DFT results

With PBE, we obtain for HfNb₅N₆ (space group C2/m) (+1.5% [100] uniaxial strain) a maximum first-shell bond length around hafnium of 2.237 Å and a ⟨ε⊥⟩ of -0.506 %. Calculations on HfZrTi2Si4 (space group Pmmm) (at 6 GPa) with r2SCAN yield a maximum first-shell bond length around hafnium of 2.874 Å and a volume change of -4.475 %. Calculations on Hf₄Ti₄Si₅ (space group Cmmm) (+3% biaxial strain parallel to (001)) with PBE yield a maximum first-shell bond length around hafnium of 3.151 Å and a strain along the (001) plane normal of -3.011 %. Calculations on monoclinic HfO2 (space group P21/c) (+1.2% biaxial strain in the (001) plane) with r2SCAN yield a maximum first-shell bond length around hafnium of 2.246 Å and a strain along the (001) plane normal of -1.073 %.